Within DFT-r2SCAN, hexagonal Sc$_{5}$Ru$_{19}$P$_{12}$ in #189 is found to have a modulus of elasticity in shear of 83 GPa and a modulus of elasticity in tension of 222 GPa.

Within DFT-r2SCAN, orthorhombic Nb$_{2}$C in #62 is found to have a modulus of elasticity in shear of 127 GPa and a modulus of elasticity in tension of 323 GPa.

Within DFT-r2SCAN, orthorhombic MoRu$_{3}$P$_{2}$ in #26 is found to have a modulus of elasticity in shear of 124 GPa and a modulus of elasticity in tension of 323 GPa.

orthorhombic La$_{2}$NiSb in #62 was studied in r2SCAN+rVV10, where its modulus of elasticity in shear equals 31 GPa and its modulus of elasticity in tension equals 78 GPa.

Within DFT-r2SCAN, antiperovskite Nd3PbN in Pm-3m is found to have a modulus of elasticity in shear of 51 GPa and a modulus of elasticity in tension of 126 GPa.

Within DFT-r2SCAN, rhombohedral Zr$_{3}$O in #167 is found to have a modulus of elasticity in shear of 64 GPa and a modulus of elasticity in tension of 166 GPa.

Within DFT-r2SCAN, monoclinic SrCaAg in #12 is found to have a modulus of elasticity in shear of 10 GPa and a modulus of elasticity in tension of 26 GPa.

triclinic In$_{24}$IrAs$_{7}$Se$_{48}$ in #1 was studied in r2SCAN+rVV10, where its modulus of elasticity in shear equals 9 GPa and its modulus of elasticity in tension equals 25 GPa.

Within DFT (LDA), cubic AlAs is found to have a modulus of elasticity in shear of 41 GPa and a modulus of elasticity in tension of 105 GPa. Experimentally, AlAs (F-43m) has a shear modulus of 42.4 GPa and a Young's modulus of 116 GPa.

Nb2OsB2 in P4/mnc was studied in DFT-r2SCAN, where its modulus of elasticity in shear equals 168 GPa and its modulus of elasticity in tension equals 425 GPa.

Within DFT-r2SCAN, cubic TiV$_{2}$O$_{7}$ in #205 is found to have a modulus of elasticity in shear of 39 GPa and a modulus of elasticity in tension of 97 GPa.

Within DFT-r2SCAN, triclinic ordered Hf$_{0.125}$Zr$_{0.875}$O$_{2}$ in #1 is found to have a modulus of elasticity in shear of 108 GPa and a modulus of elasticity in tension of 277 GPa.

Within DFT-PBEsol, monoclinic ZrTi$_{4}$N$_{6}$ in #12 is found to have a modulus of elasticity in shear of 165 GPa and a modulus of elasticity in tension of 402 GPa.

cubic Y$_{3}$AlN in #221 was studied in r2SCAN+rVV10, where its modulus of elasticity in shear equals 73 GPa and its modulus of elasticity in tension equals 175 GPa.

Within DFT-r2SCAN, rhombohedral Th$_{2}$Ag$_{2}$Zn$_{15}$ in #166 is found to have a modulus of elasticity in shear of 58 GPa and a modulus of elasticity in tension of 147 GPa.

Within DFT-r2SCAN, rhombohedral W$_{3}$Mn$_{20}$C$_{6}$ in #166 is found to have a modulus of elasticity in shear of 100 GPa and a modulus of elasticity in tension of 244 GPa.

Within r2SCAN+rVV10, orthorhombic Sm$_{2}$InTe in #63 is found to have a modulus of elasticity in shear of 35 GPa and a modulus of elasticity in tension of 89 GPa.

rhombohedral Ca$_{2}$Al$_{3}$Ge in #166 was studied in DFT-r2SCAN, where its modulus of elasticity in shear equals 46 GPa and its modulus of elasticity in tension equals 110 GPa.

ScNbRu2 in Fm-3m was studied in DFT-r2SCAN, where its modulus of elasticity in shear equals 99 GPa and its modulus of elasticity in tension equals 256 GPa.

Within r2SCAN+rVV10, chalcopyrite-type LiPN$_{2}$ is found to have a modulus of elasticity in shear of 107 GPa and a modulus of elasticity in tension of 258 GPa.

tetragonal K$_{2}$CuTaO$_{4}$ in #123 was studied in DFT-r2SCAN, where its modulus of elasticity in shear equals 54 GPa and its modulus of elasticity in tension equals 142 GPa.

Within r2SCAN+rVV10, monoclinic Sc$_{2}$GeO$_{5}$ in #15 is found to have a modulus of elasticity in shear of 67 GPa and a modulus of elasticity in tension of 176 GPa.

AcPdSi in P63/mmc was studied in DFT-r2SCAN, where its modulus of elasticity in shear equals 31 GPa and its modulus of elasticity in tension equals 84 GPa.

rhombohedral La$_{2}$ZnNiO$_{6}$ in #148 was studied in r2SCAN+U, where its modulus of elasticity in shear equals 62 GPa and its modulus of elasticity in tension equals 166 GPa.